With a fit to the RPA's screening (on r2SCAN's bands), we obtain for Rb5S2Cl in P2_1/c an inverse screening radius of 1.17 Å⁻¹.
With a fit to the RPA's screening (on r2SCAN's bands), we obtain for RbBiSe2 in R-3m an inverse screening radius of 1.15 Å⁻¹.
Calculations on K2TlCl3 in Immm with a fit to the RPA's screening (on r2SCAN's bands) yield an inverse screening radius of 1.21 Å⁻¹.
With a fit to the RPA's screening (on r2SCAN's bands), we obtain for Tl2GeS3 in P-1 an inverse screening radius of 1.20 Å⁻¹.
With a fit to the RPA's screening (on r2SCAN's bands), we obtain for Ba2HgAs2 in Cmce an inverse screening radius of 1.12 Å⁻¹.
With a fit to the RPA's screening (on r2SCAN's bands), we obtain for Al3PSe3 in Pm an inverse screening radius of 1.19 Å⁻¹.
Calculations on rock-salt BaS in Fm-3m with a fit to the RPA's screening (on r2SCAN's bands) yield an inverse screening radius of 1.23 Å⁻¹.
Calculations on cubic ZIS in Fd-3m with a fit to the RPA's screening (on r2SCAN's bands) yield an inverse screening radius of 1.28 Å⁻¹.
Calculations on Na6BiH2Br in P4/mmm with a fit to the RPA's screening (on r2SCAN's bands) yield an inverse screening radius of 1.01 Å⁻¹.
With a fit to the RPA's screening (on r2SCAN's bands), we obtain for Fr3InCl6 in R-3c an inverse screening radius of 1.21 Å⁻¹.
Calculations on As2Se2S in Cmc2_1 with a fit to the RPA's screening (on r2SCAN's bands) yield an inverse screening radius of 1.21 Å⁻¹.
Calculations on CaPbCdCl6 in P-6 with a fit to the RPA's screening (on r2SCAN's bands) yield an inverse screening radius of 1.32 Å⁻¹.
With a fit to the RPA's screening (on r2SCAN's bands), we obtain for barium sulfate (BaSO4) in Pnma an inverse screening radius of 1.42 Å⁻¹.
With a fit to the RPA's screening (on r2SCAN's bands), we obtain for Li4NF in P4/nbm an inverse screening radius of 1.22 Å⁻¹.
Calculations on TlPbBr2Cl in Cmcm with a fit to the RPA's screening (on r2SCAN's bands) yield an inverse screening radius of 1.15 Å⁻¹.
Calculations on tin monoselenide (SnSe) in R3m with a fit to the RPA's screening (on r2SCAN's bands) yield an inverse screening radius of 1.22 Å⁻¹.
With a fit to the RPA's screening (on r2SCAN's bands), we obtain for B2 thallium(I) chloride an inverse screening radius of 1.23 Å⁻¹.
Calculations on cubic BaF2 in Fm-3m with a fit to the RPA's screening (on r2SCAN's bands) yield an inverse screening radius of 1.39 Å⁻¹.
Calculations on ZnInPS in I2_12_12_1 with a fit to the RPA's screening (on r2SCAN's bands) yield an inverse screening radius of 1.22 Å⁻¹.
With a fit to the RPA's screening (on r2SCAN's bands), we obtain for BiAl(BO3)2 in R-3 an inverse screening radius of 1.42 Å⁻¹.
Calculations on defect chalcopyrite cadmium thiogallate in I-4 with a fit to the RPA's screening (on r2SCAN's bands) yield an inverse screening radius of 1.24 Å⁻¹.
With a fit to the RPA's screening (on r2SCAN's bands), we obtain for Cs4Sn3Br12 in R-3m an inverse screening radius of 1.04 Å⁻¹.
Calculations on potassium thioarsenate (K3AsS4) in I-43m with a fit to the RPA's screening (on r2SCAN's bands) yield an inverse screening radius of 1.21 Å⁻¹.
With a fit to the RPA's screening (on r2SCAN's bands), we obtain for Na2SrSe2 in P-3m1 an inverse screening radius of 1.14 Å⁻¹.
With a fit to the RPA's screening (on r2SCAN's bands), we obtain for K3P7 in R3m an inverse screening radius of 1.14 Å⁻¹.
With a fit to the RPA's screening (on r2SCAN's bands), we obtain for Ra2BaI6 in I4/mmm an inverse screening radius of 1.15 Å⁻¹.
Calculations on PbCl2-type calcium chloride with a fit to the RPA's screening (on r2SCAN's bands) yield an inverse screening radius of 1.35 Å⁻¹.
With a fit to the RPA's screening (on r2SCAN's bands), we obtain for K2SbCl6 in P-1 an inverse screening radius of 1.18 Å⁻¹.
With a fit to the RPA's screening (on r2SCAN's bands), we obtain for tetragonal CsN3 in I4/mcm an inverse screening radius of 1.29 Å⁻¹.
With a fit to the RPA's screening (on r2SCAN's bands), we obtain for Sr2SiSe4 in Ama2 an inverse screening radius of 1.21 Å⁻¹.
Calculations on NaGeB3 in Pm with a fit to the RPA's screening (on r2SCAN's bands) yield an inverse screening radius of 1.28 Å⁻¹.
With a fit to the RPA's screening (on r2SCAN's bands), we obtain for NaAlTe2 in I-42d an inverse screening radius of 1.08 Å⁻¹.